Calculated properties

ZrN (space group P63/mmc) (ε_[0001] = -0.5%, uniaxial) was studied in DFT (PBEsol), where its strain averaged over the two transverse directions equals 0.097 %.
Ge5Si2C (space group P3m1) (-1.5% uniaxial strain along [11-20]) was studied in DFT (PBEsol), where its strain averaged over the two transverse directions equals 0.329 %.
1T-SnSe2 (space group P-3m1) (+0.5% uniaxial strain along [1-100]) was studied in PBE+D3(BJ), where its strain averaged over the two transverse directions equals -0.156 %.
Within DFT (PBE), ordered Al3Si0.5Ge0.5 (space group P-6m2) (ε_[1-100] = -1.5%, uniaxial) is found to have a strain averaged over the two transverse directions of 0.536 %.
Ti2Co2GeSi (space group P-6) (ε_[0001] = +3%, uniaxial) was studied in r2SCAN meta-GGA, where its strain averaged over the two transverse directions equals -0.905 %.
YGe2SbTe5 (space group P3m1) (ε_[0001] = +0.8%, uniaxial) was studied in rev-vdW-DF2, where its strain averaged over the two transverse directions equals -0.218 %.
Within PBE+D3(BJ), SnReS2Se2 (space group P3m1) (ε_[11-20] = -3%, uniaxial) is found to have a strain averaged over the two transverse directions of 1.212 %.
KLi2AuO2 (space group I4mm) (ε_[110] = +0.5%, uniaxial) was studied in DFT (PBE), where its strain averaged over the two transverse directions equals -0.063 %.
ordered Ge1.5Si1.5N4 (space group R-3m) (ε_[1-100] = +2.4%, uniaxial) was studied in DFT (PBEsol), where its strain averaged over the two transverse directions equals -0.405 %.
WMoSTe3 (space group P3m1) (-1% uniaxial strain along [11-20]) was studied in rev-vdW-DF2, where its strain averaged over the two transverse directions equals 0.189 %.
h-BN (ε_[0001] = -0.8%, uniaxial) was studied in rev-vdW-DF2, where its strain averaged over the two transverse directions equals -0.002 %.
Within DFT (PBE), NiSnAs2 (space group R3m) (ε_[11-20] = +1%, uniaxial) is found to have a strain averaged over the two transverse directions of -0.386 %.
Within DFT (PBEsol), Ga2AlN2As (space group P3m1) (ε_[11-20] = +3.6%, uniaxial) is found to have a strain averaged over the two transverse directions of -0.803 %.
Within DFT (PBE), ordered In0.8Ga0.2Sb (space group R3m) (ε_[11-20] = -1%, uniaxial) is found to have a strain averaged over the two transverse directions of 0.266 %.
Within rev-vdW-DF2, NbWTe4 (space group P-6m2) (ε_[1-100] = +2.4%, uniaxial) is found to have a strain averaged over the two transverse directions of -0.598 %.
Within DFT (PBEsol), Fe2SeTe (space group P-6m2) (+1.5% uniaxial strain along [1-100]) is found to have a strain averaged over the two transverse directions of -0.407 %.